With DFT-r2SCAN, we obtain for interstitial Ni in Al7BN8 (No. 8) (atomically ordered alloy) (remark: a lower state may be missing) a local magnetic moment on the Ni atom in charge state +2, within its PAW sphere of 1.18 μ_B, a local magnetic moment on the Ni atom in charge state +1, within its PAW sphere of 0.79 μ_B and a local magnetic moment on the Ni atom in charge state -1, within its PAW sphere of 0.08 μ_B.